Simulation summary

r²SCAN predicts that the W-Os-Rh compound W2OsRh3 in No. 13 has a root mean square Fermi velocity of 4.37 10⁵ m/s.